Relaxed structures from a DFT study of interstitial H in amorphous In-Mg oxide (In:Mg = 5:1)

They can include metastable forms and reference structures, such as a clean host or a free molecule. Learned potentials proposed many of the starting structures, and made any amorphous part.

A periodic cell (HIn50Mg10O85, charge +1), relaxed in r2SCAN:
146
Lattice="12.3236 0 0 0 12.3236 0 0 0 12.3236" pbc="T T T"
O 6.379 7.454 0.148
O 9.063 9.406 0.24
O 8.886 1.71 0.443
In 1.103 6.68 0.429
In 6.287 5.303 0.472
O 11.268 6.694 0.516
O 3.339 2.938 0.748
O 10.902 11.512 0.657
O 12.063 3.347 1.176
O 4.144 0.315 1.446
In 11.849 0.955 1.356
O 6.443 3.376 1.433
O 2.094 10.276 1.464
Mg 6.056 11.878 1.538
O 4.037 7.79 1.64
O 1.579 1.282 1.68
In 12.214 9.885 1.73
O 9.231 5.08 1.779
O 1.73 5.426 1.951
O 8.349 11.717 1.978
O 0.771 7.909 2.108
Mg 6.039 7.965 2.146
O 6.268 10.019 2.159
In 1.733 3.334 2.257
In 10.079 7.057 2.289
In 4.736 2.292 2.353
In 3.787 5.817 2.387
O 5.966 5.886 2.502
In 8.533 9.752 2.464
In 8.589 1.321 2.679
O 8.132 7.69 2.779
O 0.208 11.643 2.755
In 2.464 11.98 2.767
O 6.428 1.061 2.894
In 10.871 3.852 2.856
In 2.628 8.733 2.881
O 10.594 9.072 2.915
O 10.744 1.527 3.019
O 3.606 3.915 3.25
In 7.424 4.565 3.232
O 11.076 5.893 3.642
Mg 0.812 6.236 3.635
O 8.977 3.245 3.693
O 0.432 3.73 3.907
O 3.58 10.466 3.953
O 2.841 6.877 4.141
O 5.688 8.207 4.155
In 5.707 10.311 4.16
In 11.789 0.209 4.432
O 4.094 1.564 4.445
O 1.067 9.186 4.364
O 7.891 9.88 4.527
O 6.12 3.558 4.684
O 8.405 0.825 4.849
O 1.576 12.299 4.878
In 6.224 1.448 5.041
In 7.715 7.779 4.964
In 11.404 9.144 5.043
O 8.154 5.645 5.07
Mg 4.026 3.671 5.165
O 10.692 11.037 5.39
In 4.503 7.203 5.494
In 9.511 2.488 5.615
In 10.35 5.972 5.681
O 0.318 6.167 5.712
In 2.187 10.348 5.697
O 6.18 11.7 5.709
O 9.814 7.949 5.834
O 11.386 1.548 5.942
In 8.616 11.294 5.851
In 0.518 4.052 6.007
In 2.711 1.213 6.127
O 2.38 3.264 6.349
O 10.728 4.073 6.317
O 4.592 5.277 6.266
In 6.725 4.722 6.398
Mg 1.582 7.486 6.354
O 3.293 8.653 6.453
O 6.417 7.317 6.622
O 7.779 2.749 6.776
O 0.429 9.099 6.819
O 4.721 1.693 7.082
H 8.835 9.015 7.067
O 3.053 11.617 7.161
O 8.196 9.672 7.41
In 5.121 11.905 7.487
O 9.306 12.137 7.659
In 11.457 0.642 7.794
O 1.287 1.223 7.961
O 2.447 6.746 8.058
O 0.422 4.253 8.344
O 9.458 5.449 8.323
Mg 4.301 5.617 8.274
In 6.507 8.536 8.344
In 8.217 1.446 8.359
O 6.134 4.471 8.41
Mg 10.784 4.044 8.478
O 5.084 10.068 8.479
Mg 1.935 2.996 8.562
In 3.416 8.658 8.608
O 10.338 2.14 8.697
In 12.233 9.293 8.778
O 6.423 0.464 8.9
In 5.17 2.485 8.981
O 12.163 11.44 9.005
O 3.533 4.022 9.111
Mg 9.766 7.227 9.092
Mg 8.948 10.709 9.101
In 2.1 12 9.159
In 1.078 5.978 9.356
O 7.691 7.247 9.361
O 4.811 7.332 9.432
O 1.93 9.821 9.407
In 7.776 5.067 9.496
O 11.861 7.315 9.549
O 10.212 9.243 9.52
O 3.937 0.306 10.091
O 7.986 2.622 10.054
O 7.323 10.032 10.138
In 5.601 11.272 10.485
O 9.62 12.113 10.451
O 1.997 2.443 10.652
O 10.756 3.999 10.724
In 9.867 1.988 10.829
O 5.242 2.829 11.004
O 9.39 6.942 11.07
In 11.751 11.628 11.065
In 3.439 4.015 11.242
O 1.392 5.13 11.251
In 7.757 8.319 11.251
O 1.593 11.884 11.307
O 2.282 7.77 11.423
O 4.349 9.786 11.363
O 11.74 1.397 11.548
In 0.299 3.322 11.463
O 7.777 4.716 11.538
In 10.811 8.358 11.471
In 4.39 7.671 11.677
In 2.26 9.89 11.691
O 0.04 9.611 11.825
O 6.678 0.025 12.021
In 6.979 2.248 11.956
In 2.969 1.035 12.063
In 9.796 5.192 12.111
O 4.292 5.592 12.29
In 8.786 11.63 12.287

A periodic cell (HIn50Mg10O85, charge +1), relaxed in HSE06:
146
Lattice="12.3236 0 0 0 12.3236 0 0 0 12.3236" pbc="T T T"
O 6.376 7.453 0.131
O 9.047 9.425 0.236
In 6.285 5.293 0.447
In 1.098 6.672 0.435
O 8.857 1.679 0.459
O 11.267 6.725 0.516
O 3.308 2.931 0.734
O 10.928 11.515 0.673
O 12.086 3.345 1.197
O 4.13 0.32 1.426
In 11.867 0.945 1.383
O 6.428 3.365 1.392
O 2.099 10.277 1.467
Mg 6.034 11.859 1.525
O 4.051 7.776 1.637
O 1.578 1.284 1.724
In 12.22 9.889 1.723
O 9.249 5.078 1.767
O 1.732 5.435 1.972
O 8.369 11.701 2
O 0.795 7.924 2.103
Mg 6.05 7.951 2.135
O 6.27 10.016 2.172
In 4.721 2.292 2.305
In 1.727 3.342 2.283
In 10.082 7.049 2.291
In 3.796 5.819 2.393
O 5.985 5.858 2.475
In 8.539 9.747 2.486
In 8.586 1.305 2.682
O 6.417 1.061 2.843
O 8.15 7.695 2.787
O 0.225 11.616 2.785
In 2.463 11.978 2.765
In 10.883 3.844 2.852
In 2.65 8.736 2.866
O 10.608 9.059 2.897
O 10.729 1.493 3.021
O 3.626 3.91 3.231
In 7.421 4.545 3.228
O 11.102 5.883 3.62
Mg 0.832 6.359 3.619
O 8.987 3.24 3.678
O 0.404 3.623 3.924
O 3.57 10.457 3.943
O 2.889 6.882 4.117
O 5.69 8.182 4.141
In 5.7 10.273 4.161
In 11.789 0.207 4.44
O 4.065 1.552 4.418
O 1.091 9.081 4.423
O 7.882 9.88 4.544
O 6.143 3.5 4.691
O 8.344 0.841 4.871
O 1.567 12.282 4.901
In 6.165 1.384 4.96
In 7.709 7.776 4.968
In 11.406 9.148 5.039
O 8.125 5.639 5.073
Mg 4.034 3.657 5.154
O 10.663 11.024 5.332
In 4.508 7.209 5.504
In 9.504 2.491 5.607
In 10.36 5.964 5.639
O 0.34 6.183 5.678
In 2.192 10.344 5.689
O 6.119 11.682 5.685
O 9.827 7.925 5.786
In 8.623 11.304 5.854
O 11.322 1.496 5.962
In 0.539 4.093 5.981
In 2.698 1.214 6.129
O 4.629 5.275 6.248
O 2.375 3.261 6.324
O 10.747 4.083 6.292
In 6.735 4.657 6.392
Mg 1.557 7.531 6.356
O 3.289 8.654 6.455
O 6.397 7.402 6.617
O 0.399 9.131 6.837
O 7.885 2.83 6.856
O 4.699 1.696 7.078
H 8.849 9.026 7.07
O 3.048 11.618 7.155
O 8.224 9.688 7.41
In 5.111 11.917 7.484
O 9.293 12.15 7.669
In 11.46 0.663 7.829
O 1.292 1.223 7.971
O 2.429 6.758 8.06
O 0.421 4.267 8.326
Mg 4.302 5.619 8.265
In 6.517 8.571 8.345
In 8.226 1.457 8.384
O 6.144 4.473 8.408
O 9.48 5.458 8.37
Mg 10.782 4.038 8.464
O 5.079 10.084 8.476
Mg 1.925 3.003 8.564
In 3.419 8.661 8.6
O 10.355 2.14 8.744
In 12.239 9.307 8.796
O 6.405 0.497 8.877
In 5.167 2.497 8.964
O 12.166 11.455 9.024
O 3.535 4.02 9.105
Mg 9.784 7.24 9.115
Mg 8.96 10.716 9.116
In 2.103 11.991 9.156
In 1.062 5.98 9.347
O 4.802 7.342 9.423
O 7.697 7.276 9.354
O 1.938 9.82 9.406
In 7.768 5.12 9.477
O 11.873 7.333 9.548
O 10.227 9.256 9.533
O 3.924 0.276 10.105
O 7.994 2.575 10.104
O 7.309 10.027 10.115
In 5.589 11.259 10.479
O 9.634 12.106 10.483
O 1.983 2.457 10.656
O 10.758 3.993 10.775
In 9.87 1.992 10.868
O 5.226 2.798 10.987
O 9.39 6.98 11.083
In 11.759 11.646 11.081
In 3.438 4.007 11.233
O 1.382 5.139 11.242
In 7.749 8.335 11.251
O 1.595 11.882 11.309
O 4.346 9.777 11.365
In 0.299 3.329 11.49
O 7.776 4.764 11.503
O 2.284 7.781 11.47
In 10.798 8.393 11.486
O 11.738 1.404 11.589
In 4.386 7.667 11.675
In 2.264 9.892 11.695
O 0.037 9.622 11.83
In 6.954 2.197 11.947
In 2.961 1.035 12.047
O 6.674 12.314 12.018
In 9.782 5.224 12.098
O 4.303 5.582 12.259
In 8.801 11.638 12.315

A periodic cell (HIn50Mg10O85, charge +1), relaxed in r2SCAN:
146
Lattice="12.3236 0 0 0 12.3236 0 0 0 12.3236" pbc="T T T"
O 4.303 5.563 0.006
O 6.401 7.414 0.189
In 1.129 6.643 0.434
O 9.222 9.19 0.374
O 8.903 1.85 0.488
In 6.302 5.28 0.522
O 11.304 6.645 0.508
O 10.921 11.44 0.645
O 3.316 2.961 0.826
O 12.061 3.346 1.188
In 11.793 0.907 1.38
O 4.117 0.326 1.531
O 6.418 3.356 1.472
O 2.1 10.284 1.452
O 4.074 7.776 1.641
Mg 6.057 11.875 1.569
O 1.528 1.261 1.733
In 12.195 9.874 1.687
O 9.217 5.098 1.795
O 8.371 11.684 1.868
O 1.722 5.426 2
O 0.798 7.931 2.07
Mg 6.067 7.96 2.19
O 6.289 10.02 2.21
In 1.707 3.338 2.319
In 10.089 7.073 2.253
In 4.756 2.281 2.439
In 3.801 5.786 2.39
In 8.582 9.762 2.526
O 5.976 5.874 2.55
In 8.587 1.281 2.651
O 8.151 7.695 2.807
O 0.211 11.586 2.79
In 2.44 11.941 2.82
O 6.444 1.025 2.947
In 10.868 3.846 2.857
In 2.662 8.732 2.855
O 10.725 1.466 3.041
O 10.637 9.051 2.961
O 3.597 3.896 3.299
In 7.447 4.542 3.26
O 11.131 5.901 3.599
Mg 0.838 6.382 3.633
O 8.999 3.213 3.687
O 0.38 3.556 3.944
O 3.588 10.424 3.956
O 2.894 6.861 4.1
O 5.732 8.21 4.213
In 5.731 10.313 4.213
O 1.129 8.989 4.443
In 11.809 0.204 4.457
O 4.144 1.566 4.53
O 7.937 9.862 4.571
O 6.149 3.551 4.716
O 8.436 0.793 4.858
O 1.6 12.252 4.898
In 7.779 7.749 4.967
In 6.281 1.433 5.135
O 8.226 5.611 5.053
In 11.431 9.135 5.058
Mg 4.05 3.645 5.2
O 10.706 11.016 5.364
In 4.514 7.146 5.466
In 9.55 2.462 5.607
In 10.407 5.95 5.636
O 0.369 6.116 5.697
In 2.225 10.286 5.707
O 6.195 11.668 5.76
O 9.859 7.918 5.873
In 8.637 11.276 5.899
O 11.443 1.554 5.968
In 0.541 3.991 6.004
In 2.776 1.151 6.152
O 10.747 4.062 6.327
O 4.575 5.247 6.287
O 2.415 3.205 6.39
In 6.76 4.738 6.414
Mg 1.581 7.483 6.36
O 3.342 8.592 6.475
O 6.491 7.129 6.587
O 7.827 2.724 6.789
O 0.453 9.114 6.849
O 4.962 1.658 7.135
O 3.145 11.558 7.112
H 8.824 9.017 7.199
O 8.124 9.632 7.485
In 5.21 11.845 7.633
O 9.458 12.102 7.639
In 11.497 0.623 7.817
O 1.356 1.177 7.963
O 2.431 6.718 8.067
In 8.259 1.383 8.348
O 9.44 5.417 8.339
Mg 4.263 5.589 8.273
In 6.468 8.341 8.271
O 0.418 4.208 8.367
O 6.133 4.489 8.424
Mg 10.772 4.01 8.476
O 5.174 9.915 8.543
Mg 1.93 2.96 8.573
In 3.432 8.605 8.634
O 10.355 2.107 8.738
In 12.223 9.313 8.794
O 6.933 12.164 8.833
In 5.131 2.565 8.988
O 12.245 11.444 9.036
O 3.504 4.01 9.137
Mg 9.769 7.211 9.072
Mg 8.808 10.78 9.119
In 2.208 11.956 9.125
In 1.067 5.946 9.357
O 4.805 7.234 9.446
O 7.7 7.249 9.412
O 1.967 9.796 9.41
In 7.791 5.019 9.526
O 11.87 7.31 9.537
O 10.19 9.251 9.524
O 4.22 0.226 9.603
O 7.932 2.561 10.034
In 5.695 11.217 10.516
O 9.664 12.113 10.484
O 7.545 10.135 10.634
O 2.027 2.399 10.711
O 10.748 3.944 10.735
In 9.845 1.937 10.87
O 5.207 2.774 11.019
O 9.448 6.845 11.037
In 11.783 11.618 11.063
In 3.436 3.992 11.285
O 1.399 5.095 11.254
In 7.843 8.213 11.333
O 1.756 11.891 11.265
O 2.319 7.736 11.435
In 10.877 8.287 11.436
O 4.39 9.769 11.378
In 0.291 3.296 11.474
O 11.767 1.363 11.588
O 7.766 4.672 11.562
In 4.425 7.646 11.7
In 2.295 9.86 11.687
O 0.088 9.601 11.761
In 6.975 2.241 11.982
O 6.636 0.077 12.06
In 9.806 5.123 12.138
In 8.707 11.373 12.173
In 2.824 1.073 12.278

A periodic cell (HIn50Mg10O85, charge +1), relaxed in HSE06:
146
Lattice="12.3236 0 0 0 12.3236 0 0 0 12.3236" pbc="T T T"
O 6.396 7.411 0.174
In 1.121 6.642 0.441
O 9.2 9.222 0.362
O 8.867 1.821 0.493
In 6.298 5.271 0.502
O 11.301 6.682 0.508
O 10.95 11.437 0.655
O 3.3 2.955 0.823
O 12.083 3.35 1.211
In 11.799 0.892 1.401
O 6.403 3.347 1.437
O 4.096 0.334 1.539
O 2.105 10.283 1.452
O 4.087 7.765 1.644
Mg 6.037 11.867 1.57
In 12.207 9.877 1.688
O 1.522 1.263 1.76
O 9.242 5.097 1.787
O 8.384 11.673 1.873
O 1.735 5.433 2.003
O 0.815 7.94 2.071
Mg 6.076 7.952 2.184
O 6.288 10.022 2.225
In 1.707 3.348 2.333
In 10.1 7.068 2.261
In 4.75 2.282 2.416
In 3.812 5.787 2.389
O 5.995 5.851 2.527
In 8.589 9.762 2.536
In 8.584 1.269 2.648
O 8.169 7.702 2.807
In 2.672 8.728 2.844
O 0.222 11.572 2.809
In 2.433 11.93 2.824
O 6.437 1.033 2.923
In 10.878 3.846 2.855
O 10.646 9.044 2.943
O 10.716 1.438 3.043
O 3.612 3.895 3.285
In 7.45 4.527 3.257
O 11.147 5.895 3.589
Mg 0.858 6.421 3.632
O 9.012 3.208 3.674
O 3.582 10.409 3.95
O 0.375 3.534 3.951
O 2.923 6.865 4.082
O 5.738 8.193 4.212
In 5.728 10.287 4.215
In 11.808 0.194 4.465
O 4.134 1.576 4.531
O 1.131 8.965 4.461
O 7.937 9.86 4.58
O 6.173 3.526 4.725
O 8.394 0.807 4.877
O 1.6 12.245 4.901
O 8.216 5.606 5.047
In 7.782 7.744 4.96
In 6.245 1.4 5.097
In 11.434 9.135 5.051
Mg 4.054 3.636 5.192
O 10.687 11.003 5.325
In 4.513 7.146 5.469
In 9.54 2.465 5.603
In 10.418 5.942 5.608
O 0.386 6.122 5.682
In 2.234 10.277 5.698
O 6.152 11.657 5.74
O 9.873 7.898 5.829
In 8.644 11.283 5.897
O 11.397 1.515 5.979
In 0.556 4.018 5.993
In 2.768 1.146 6.15
O 10.762 4.068 6.31
O 4.586 5.246 6.276
O 2.406 3.194 6.376
In 6.763 4.721 6.406
Mg 1.562 7.501 6.382
O 3.332 8.579 6.477
O 6.494 7.141 6.578
O 7.898 2.782 6.846
O 0.433 9.127 6.855
O 4.976 1.659 7.14
O 3.144 11.56 7.093
H 8.836 9.024 7.198
O 8.138 9.636 7.482
In 5.209 11.846 7.632
O 9.456 12.11 7.639
In 11.495 0.634 7.84
O 1.363 1.171 7.975
O 2.412 6.725 8.085
Mg 4.25 5.594 8.267
In 6.477 8.34 8.258
In 8.268 1.388 8.363
O 0.415 4.216 8.359
O 6.143 4.5 8.416
O 9.462 5.424 8.386
Mg 10.768 4 8.465
O 5.181 9.901 8.513
Mg 1.917 2.96 8.58
In 3.438 8.606 8.631
O 10.369 2.101 8.774
In 12.227 9.323 8.801
O 6.93 12.175 8.819
In 5.134 2.594 8.964
O 3.501 4.005 9.132
Mg 9.784 7.221 9.098
Mg 8.813 10.785 9.123
O 12.244 11.453 9.052
In 2.215 11.945 9.12
In 1.043 5.944 9.357
O 4.798 7.238 9.431
O 7.702 7.266 9.413
O 1.972 9.794 9.403
In 7.786 5.052 9.514
O 11.878 7.328 9.543
O 10.204 9.262 9.527
O 4.22 0.177 9.581
O 7.941 2.531 10.065
In 5.69 11.205 10.503
O 9.669 12.11 10.512
O 7.537 10.14 10.625
O 2.01 2.413 10.732
O 10.744 3.939 10.784
In 9.842 1.939 10.9
O 5.205 2.766 10.988
O 9.446 6.888 11.054
In 11.787 11.632 11.075
In 3.435 3.979 11.281
O 1.385 5.104 11.25
In 7.83 8.229 11.332
O 1.768 11.893 11.264
In 10.865 8.327 11.447
O 4.384 9.755 11.36
In 0.284 3.306 11.501
O 7.768 4.716 11.538
O 2.322 7.748 11.48
O 11.761 1.369 11.623
In 4.419 7.641 11.703
In 2.298 9.863 11.687
O 0.09 9.613 11.762
In 6.952 2.203 11.97
O 6.613 0.052 12.063
In 9.794 5.16 12.126
In 8.695 11.374 12.178
In 2.782 1.076 12.302
O 4.31 5.552 12.305

A periodic cell (HIn50Mg10O85, charge +1), relaxed in r2SCAN:
146
Lattice="12.3236 0 0 0 12.3236 0 0 0 12.3236" pbc="T T T"
O 4.323 5.563 0.006
O 6.431 7.415 0.199
O 8.89 1.684 0.421
In 1.173 6.624 0.422
In 6.323 5.287 0.537
O 11.372 6.534 0.458
O 9.404 8.778 0.582
O 10.846 11.425 0.619
O 3.315 2.955 0.821
O 12.033 3.342 1.168
In 11.767 0.896 1.359
O 6.434 3.348 1.476
O 2.084 10.274 1.457
O 4.095 0.328 1.554
Mg 6.019 11.864 1.592
O 1.505 1.261 1.721
O 4.073 7.767 1.651
In 12.156 9.852 1.684
O 9.188 5.103 1.76
O 8.349 11.66 1.902
O 1.732 5.413 1.994
In 10.047 7.137 2.136
O 0.788 7.92 2.051
Mg 6.066 7.956 2.219
O 6.277 10.014 2.231
In 1.697 3.328 2.311
In 4.76 2.277 2.449
In 3.801 5.778 2.403
In 8.579 9.741 2.536
O 5.968 5.868 2.562
In 8.572 1.263 2.699
In 10.851 3.889 2.833
O 0.178 11.586 2.757
In 2.415 11.93 2.809
O 8.122 7.684 2.868
In 2.653 8.727 2.856
O 6.435 1.016 2.971
O 10.707 1.457 3.022
O 10.64 9.067 3.027
O 3.59 3.88 3.299
In 7.451 4.556 3.273
O 11.087 5.956 3.533
Mg 0.802 6.382 3.597
O 9 3.216 3.68
O 0.358 3.593 3.92
O 3.586 10.427 3.954
O 2.881 6.854 4.111
O 5.723 8.216 4.24
In 5.727 10.318 4.238
In 11.795 0.201 4.44
O 1.133 8.988 4.442
O 4.155 1.574 4.561
O 7.935 9.869 4.59
O 6.152 3.555 4.719
O 8.448 0.788 4.874
O 1.589 12.25 4.878
In 7.781 7.754 4.994
O 8.225 5.606 5.064
In 11.427 9.136 5.074
In 6.283 1.439 5.171
Mg 4.048 3.641 5.2
O 10.73 11.029 5.413
In 4.51 7.137 5.472
In 9.55 2.471 5.615
In 10.405 5.969 5.577
O 0.351 6.122 5.657
In 2.231 10.287 5.703
O 6.196 11.67 5.794
O 11.452 1.567 5.949
O 9.854 7.925 5.93
In 8.644 11.266 5.918
In 0.531 3.994 5.987
In 2.767 1.141 6.146
O 10.735 4.086 6.301
O 4.579 5.238 6.289
Mg 1.587 7.482 6.311
O 2.405 3.199 6.377
In 6.769 4.737 6.424
O 3.355 8.6 6.476
O 6.494 7.116 6.605
O 7.802 2.692 6.78
O 0.467 9.11 6.842
O 3.149 11.559 7.111
O 4.986 1.651 7.167
H 8.81 9.011 7.225
O 8.115 9.626 7.528
In 5.21 11.838 7.673
O 9.455 12.087 7.651
In 11.492 0.614 7.792
O 1.356 1.169 7.955
O 2.433 6.712 8.032
In 8.24 1.351 8.343
O 0.411 4.204 8.333
O 9.402 5.431 8.311
Mg 4.259 5.595 8.265
In 6.447 8.328 8.279
Mg 10.755 4.034 8.435
O 6.145 4.521 8.438
Mg 1.929 2.956 8.553
In 3.417 8.596 8.632
O 5.173 9.907 8.592
O 10.342 2.124 8.669
In 12.228 9.319 8.78
O 6.955 12.095 8.88
In 5.146 2.607 8.982
Mg 9.765 7.231 9.025
O 12.245 11.446 9.028
O 3.495 4.019 9.124
In 2.208 11.959 9.135
Mg 8.81 10.769 9.168
In 1.083 5.925 9.326
O 4.793 7.227 9.444
O 1.965 9.795 9.417
In 7.787 5.097 9.549
O 7.697 7.313 9.464
O 11.894 7.302 9.498
O 4.223 0.194 9.625
O 10.208 9.241 9.552
O 7.925 2.532 10.022
O 9.681 12.147 10.437
In 5.714 11.196 10.555
O 2.036 2.388 10.698
O 10.772 3.931 10.696
In 9.871 1.96 10.796
O 7.649 10.189 10.847
O 5.202 2.8 11.006
O 9.482 6.769 10.967
In 11.759 11.589 11.055
O 1.422 5.081 11.226
In 3.438 3.998 11.282
O 1.746 11.883 11.273
O 2.343 7.735 11.426
In 7.943 8.216 11.412
In 10.963 8.175 11.406
O 4.403 9.77 11.421
In 0.307 3.284 11.468
O 11.766 1.349 11.572
O 7.768 4.628 11.564
In 4.452 7.648 11.708
In 2.296 9.856 11.696
O 0.085 9.593 11.774
In 6.968 2.281 11.965
O 6.563 0.133 12.091
In 9.835 5.091 12.12
In 8.674 11.678 12.196
In 2.82 1.068 12.276

A periodic cell (HIn50Mg10O85, charge +1), relaxed in HSE06:
146
Lattice="12.3236 0 0 0 12.3236 0 0 0 12.3236" pbc="T T T"
O 6.427 7.409 0.185
O 8.86 1.66 0.428
In 1.167 6.621 0.429
In 6.316 5.277 0.515
O 11.371 6.561 0.451
O 9.393 8.78 0.586
O 10.865 11.426 0.626
O 3.298 2.95 0.818
O 12.053 3.347 1.191
In 11.769 0.882 1.38
O 6.419 3.339 1.438
O 2.092 10.271 1.458
O 4.073 0.337 1.564
Mg 5.998 11.857 1.593
O 1.495 1.263 1.749
O 9.207 5.108 1.747
O 4.086 7.756 1.656
In 12.164 9.854 1.684
O 8.361 11.645 1.903
O 1.744 5.42 1.998
O 0.803 7.928 2.05
In 10.048 7.141 2.132
Mg 6.074 7.946 2.218
O 6.275 10.016 2.247
In 1.694 3.338 2.324
In 4.755 2.278 2.428
In 3.811 5.778 2.404
O 5.984 5.843 2.538
In 8.584 9.739 2.552
In 8.568 1.245 2.699
In 10.859 3.902 2.826
In 2.661 8.722 2.848
O 0.188 11.571 2.77
In 2.406 11.917 2.811
O 6.428 1.023 2.95
O 8.132 7.692 2.875
O 10.694 1.417 3.029
O 10.649 9.06 3.014
O 3.603 3.876 3.285
In 7.455 4.542 3.27
O 11.093 5.959 3.522
Mg 0.814 6.422 3.593
O 9.016 3.212 3.66
O 0.348 3.578 3.925
O 3.578 10.412 3.949
O 2.909 6.855 4.092
O 5.726 8.201 4.244
In 5.724 10.294 4.242
In 11.79 0.184 4.447
O 1.135 8.962 4.46
O 4.146 1.583 4.571
O 7.932 9.867 4.601
O 6.174 3.533 4.724
O 8.407 0.801 4.886
O 1.585 12.24 4.879
In 7.783 7.749 4.993
In 6.252 1.412 5.144
O 8.215 5.6 5.058
In 11.427 9.13 5.068
Mg 4.05 3.633 5.193
O 10.706 11.009 5.372
In 4.505 7.137 5.474
In 9.545 2.472 5.604
In 10.409 5.962 5.552
O 0.363 6.129 5.643
In 2.239 10.278 5.694
O 6.158 11.66 5.776
O 9.863 7.905 5.896
In 8.649 11.273 5.914
O 11.408 1.524 5.959
In 0.543 4.024 5.975
In 2.751 1.136 6.141
O 10.746 4.089 6.283
O 4.588 5.237 6.279
Mg 1.566 7.499 6.336
O 2.391 3.189 6.362
In 6.772 4.719 6.414
O 3.344 8.585 6.48
O 6.496 7.126 6.598
O 7.866 2.737 6.824
O 0.448 9.124 6.849
O 3.147 11.564 7.09
O 5.023 1.653 7.179
H 8.827 9.02 7.225
O 8.132 9.629 7.522
O 9.456 12.095 7.647
In 5.21 11.841 7.673
In 11.491 0.627 7.818
O 1.365 1.165 7.967
O 2.415 6.719 8.053
O 0.407 4.214 8.325
O 9.428 5.447 8.348
Mg 4.248 5.602 8.259
In 6.455 8.333 8.263
In 8.247 1.353 8.352
Mg 10.749 4.026 8.422
O 6.163 4.536 8.427
Mg 1.919 2.959 8.556
In 3.425 8.598 8.631
O 5.178 9.896 8.564
O 10.356 2.122 8.704
In 12.237 9.331 8.788
O 6.96 12.091 8.867
In 5.16 2.646 8.96
Mg 9.785 7.249 9.048
O 12.246 11.456 9.043
O 3.496 4.016 9.118
In 2.218 11.95 9.131
Mg 8.814 10.775 9.171
In 1.061 5.925 9.33
O 4.792 7.231 9.427
O 1.973 9.793 9.411
In 7.782 5.16 9.535
O 7.702 7.346 9.464
O 11.906 7.322 9.513
O 4.225 0.144 9.603
O 10.227 9.252 9.554
O 7.93 2.481 10.054
In 5.714 11.185 10.543
O 9.69 12.142 10.46
O 2.018 2.403 10.719
O 10.766 3.922 10.741
In 9.868 1.957 10.821
O 7.65 10.196 10.854
O 5.199 2.797 10.977
O 9.481 6.806 10.977
In 11.764 11.603 11.066
O 1.412 5.087 11.222
In 3.436 3.985 11.277
O 1.76 11.885 11.272
In 7.936 8.231 11.422
In 10.957 8.205 11.415
O 4.401 9.756 11.401
In 0.298 3.292 11.494
O 7.765 4.668 11.531
O 2.346 7.747 11.47
O 11.761 1.355 11.607
In 4.447 7.645 11.715
In 2.301 9.86 11.698
O 0.086 9.606 11.78
In 6.944 2.245 11.954
O 6.543 0.111 12.093
In 9.819 5.123 12.104
In 8.665 11.684 12.202
In 2.776 1.073 12.302
O 4.328 5.554 12.304
